{"compound": "V_O near the a-La₂O₃/a-SiO₂ interface", "system": "layer: amorphous SiO₂, distance from interface 2: 0.1 Å, bonded atoms: 2 La + 1 Si", "method": "TASK", "remark": "one site in one model; a metastable level in HSE06; a nearby site is lower; a lower state of another sort isn't counted; includes a wider rearrangement of the stack; not converged with the cell's size; the same calculation in HSE06 missed its lab check", "transition level above valence band of amorphous La2O3 (+2/+1) [eV]": 3.17}
{"compound": "V_O near the a-La₂O₃/a-HfO₂ interface", "system": "z = 4.1 Å into a-HfO₂ (z = 0 at interface 2), bonding neighbors: 3 Hf", "method": "TASK", "remark": "one site in one model; a nearby site is lower; a lower state of another sort isn't counted; a lower structure may be missing; the same calculation in HSE06 missed its lab check", "transition level above valence band of amorphous La2O3 (+2/+1) [eV]": 2.64}